First-principles data

TaNb3(110) (space group Fm-3m), 11.7 Å film by WC (remark: doubtful: it includes the strain energy of another functional's geometry) → γ_surf 2.44 J m⁻²
FeCo2 (space group P-3m1), (0001) surface, 18.5 Å film by LDA (remark: doubtful: it includes the strain energy of another functional's geometry) → γ_surf 2.75 J m⁻²
blue gold (AuIn2), (111) surface plane, 3.8 Å film by PBE+D3(BJ) (remark: doubtful: it includes the strain energy of another functional's geometry) → γ_surf 0.78 J m⁻²
cubic TaC(001), 6.7 Å film by WC (remark: doubtful: it includes the strain energy of another functional's geometry) → γ_surf 1.78 J m⁻²; vs experimental value: TaC (phase not stated): mean surface energy 1.29 J/m² (1373 K)
TaVC2(110) (space group P4/mmm), 4.4 Å film by PBE → γ_surf 1.53 J m⁻²
TiSiO4 (space group Cmmm), (100) surface, 6.2 Å film by PBEsol → γ_surf 0.58 J m⁻²
RuCuAl2(110) (space group P4/mmm), 8.7 Å film by PET-OMAD-S (machine-learned potential) → γ_surf 1.84 J m⁻²
ZnSnN2(11-20) (space group R3m), 8.5 Å film by MACE-MPA-0 (machine-learned potential) → γ_surf 1.06 J m⁻²
Sn3STe2 (space group P-3m1), (10-10) surface, 15.0 Å film by LDA (remark: doubtful: it includes the strain energy of another functional's geometry) → γ_surf 0.44 J m⁻²
Ge(0001) (space group P63/mmc), 7.4 Å film by WC (remark: doubtful: it includes the strain energy of another functional's geometry) → γ_surf 0.53 J m⁻²; vs experimental value: Ge (Fd-3m): surface energy 1.06 J/m² ({111} implied)
InAl2P3(11-20) (space group P3m1), 4.0 Å film by PBE → γ_surf 0.59 J m⁻²
LaTe2 (space group Pma2), (100) surface, 20.3 Å film by PBEsol → γ_surf 0.68 J m⁻²
4H-Ag (space group P63/mmc), (0001) surface, 4.7 Å film by revPBE (remark: doubtful: it includes the strain energy of another functional's geometry) → γ_surf 0.55 J m⁻²; vs experimental value: Ag (Fm-3m): mean surface energy 1.1 J/m² (at the melting point)
MoSiC2(11-20) (space group R3m), 4.7 Å film by PBE → γ_surf 1.81 J m⁻²
NiCu(110) (space group P4/nmm), 3.5 Å film by PBEsol → γ_surf 2.23 J m⁻²
ScCu2GaO4(11-20) (space group P-3m1), 6.2 Å film by r2SCAN → γ_surf 1.03 J m⁻²
khatyrkite (Al2Cu), (101) surface plane, 7.6 Å film by PBE → γ_surf 1.10 J m⁻²
zinc-blende GaBi (space group F-43m), (110) surface, 4.5 Å film by vdW-DF-cx → γ_surf 0.42 J m⁻²
CrFeCoZn(110) (space group F-43m), 6.1 Å film by PBEsol → γ_surf 1.99 J m⁻²
NiFe (space group R-3m), (10-10) surface, 3.6 Å film by PBEsol → γ_surf 2.66 J m⁻²
Nb(111), 8.5 Å film by PBEsol → γ_surf 2.66 J m⁻²; vs experimental value: Nb (Im-3m): mean surface energy 2.1 J/m² (high temperature, near melting point)
CdHgSeTe(11-20) (space group R3m), 4.5 Å film by PBEsol → γ_surf 0.20 J m⁻²
Tl2WCl6 (space group Fm-3m), (111) surface, 17.4 Å film by r2SCAN+SOC (remark: doubtful: it includes the strain energy of another functional's geometry) → γ_surf 0.08 J m⁻²
VMoN2(11-20) (space group P-6m2), 5.6 Å film by optB88-vdW (remark: doubtful: it includes the strain energy of another functional's geometry) → γ_surf 2.74 J m⁻²